Simulation summary

When the (110) surface of Sc3AuAl2 [P4/mmm] (7.2 Å film) is calculated with DFT (PBEsol), the average DOS within approximately ±0.2 eV of the Fermi level is 0.996 states/eV per atom.
We ran DFT (PBEsol) on a (11$\bar{2}$0) slab of SrPd$_{2}$In [No. 194] (slab thickness = 9.2 Å) (remark: doubtful) and found that its average DOS within approximately ±0.2 eV of the Fermi level is 0.403 states/eV per atom.
When a (100) slab of NbRu$_{5}$ [No. 65] (slab thickness = 3.8 Å) is calculated with r2SCAN meta-GGA, the average DOS within approximately ±0.2 eV of the Fermi level is 1.503 states/eV per atom.
We ran r2SCAN+D3(BJ) on a (110) slab of Zr$_{6}$C$_{3}$N$_{2}$ [No. 12] (slab thickness = 14.1 Å) and found that its average DOS within approximately ±0.2 eV of the Fermi level is 0.396 states/eV per atom.
When Si3C2Ge [Cm] is calculated with DFT-LDA, the average DOS within approximately ±0.2 eV of the Fermi level is 0.179 states/eV per atom.
We ran r2SCAN+SOC on a (10$\bar{1}$0) slab of Sc$_{2}$InN [No. 194] (slab thickness = 14.0 Å) and found that its average DOS within approximately ±0.2 eV of the Fermi level is 0.635 states/eV per atom.
When a (10$\bar{1}$0) slab of Be$_{2}$Re [No. 194] (slab thickness = 7.5 Å) is calculated with TASK, the average DOS within approximately ±0.2 eV of the Fermi level is 0.429 states/eV per atom.
When the (101) surface of Ba4SnP [P4/mmm] (4.6 Å film) is calculated with HISS+SOC, the average DOS within approximately ±0.2 eV of the Fermi level is 0.886 states/eV per atom.
We ran r2SCAN meta-GGA on Nb5Mo4Cu [P4/mmm] and found that its average DOS within approximately ±0.2 eV of the Fermi level is 0.725 states/eV per atom.
We ran r2SCAN meta-GGA on a (11$\bar{2}$0) slab of IrCo [No. 187] (slab thickness = 5.3 Å) and found that its average DOS within approximately ±0.2 eV of the Fermi level is 1.072 states/eV per atom, its spin polarization near the Fermi level is -28.80 % and its maximum site-projected spin moment is 2.195 μ_B.
When a (001) film of Ta$_{10}$Nb (roughly 7 Å in thickness, corresponding to a {510} face of the cubic parent) is calculated with HSE06 hybrid DFT, the average DOS within approximately ±0.2 eV of the Fermi level is 0.675 states/eV per atom.
We ran HSEsol on a (110) film of Zr$_{8}$Sn (~14 Å thick ({100} of the parent cubic lattice), outermost Zr replaced by Sc) and found that its average DOS within approximately ±0.2 eV of the Fermi level is 1.087 states/eV per atom.
We ran HISS on Fe$_{2}$PtPdNi$_{2}$ [No. 123] and found that its average DOS within approximately ±0.2 eV of the Fermi level is 0.317 states/eV per atom and its spin polarization near the Fermi level is -34.95 %.
When a (100) slab of TiNb$_{3}$Ga$_{2}$ [No. 65] (slab thickness = 10.7 Å) is calculated with HSE06 hybrid DFT, the average DOS within approximately ±0.2 eV of the Fermi level is 0.644 states/eV per atom.
When Ti$_{4}$CoZn$_{3}$ [No. 123] is calculated with HSEsol, the average DOS within approximately ±0.2 eV of the Fermi level is 0.439 states/eV per atom.
When a (010) slab of U$_{2}$SbAsSe$_{2}$ [No. 11] (slab thickness = 4.0 Å) is calculated with DFT (PBEsol), the average DOS within approximately ±0.2 eV of the Fermi level is 1.994 states/eV per atom, the spin polarization near the Fermi level is 99.95 % and the maximum site-projected spin moment is 2.261 μ_B.